DFT results

- Pb2AlTaO6 (space group Fm-3m), (211) surface: DFT-r2SCAN surface energy γ 0.96 J/m^2
- Na2S·5H2O (space group Cmcm), (011) surface: r2SCAN+rVV10 surface energy γ 0.44 J/m^2
- ordered Sn0.025Ge0.625Si0.35(310) (space group P-4): DFT-r2SCAN (remark: may be polar) surface energy γ 1.33 J/m^2
- Rh2AlSn(001) (space group P4/mmm): DFT-r2SCAN surface energy γ 0.70 J/m^2
- Li2Hf6Os5Cu2Sb6(11-1) (space group C2): DFT-r2SCAN (remark: may be polar) surface energy γ 1.59 J/m^2
- Pb5HfSi4O15(100) (space group P1): DFT-r2SCAN (remark: perhaps lowered by a distortion) surface energy γ 0.55 J/m^2
- Cu6TaO8Cl (space group Fm-3m), (100) surface: r2SCAN+U+rVV10 surface energy γ 1.55 J/m^2
- Zr10Te11(0001) (space group R3m): DFT-r2SCAN surface energy γ 0.07 J/m^2